First-principles data

Compound, Space group, Functional, Bulk modulus [GPa]
SrBa2PbTeSe3, "Pm, #6", PET-OMAD-S (machine-learned potential), 39